formula  space group  case  functional  ⁶⁹Ga quadrupole coupling constant [MHz]  ∫(ρ↑ − ρ↓) dV over the atom's Voronoi cell [electrons]
wurtzite gallium(III) nitride  P6_3mc  In on the Ga site neighboring a vacant Ga site, charge -2, spin 1/2, about Cs symmetry, nucleus: Ga with 4 N at 1.85 to 1.99 Å, 3.84 Å from the atom with the most spin, mean of 2 alike  r2SCAN on HSE06 geometries  -29.9  -0.001